When a (110)-oriented surface of anatase-type O2Zr (space group I4_1/amd, No. 141) (7.1 Å film) is calculated with rSCAN (remark: doubtful: it includes the strain energy of another functional's geometry), the γ_surf is 1.82 J/m². In the lab, O2Zr (amorphous) shows a mean surface energy of 0.7 J/m² (surface enthalpy, derived from experimental data).

When a (11-20)-oriented surface of CGe3 (space group P-6m2, No. 187) (7.3 Å film) is calculated with PET-OMat-S (machine-learned potential), the γ_surf is 0.01 J/m².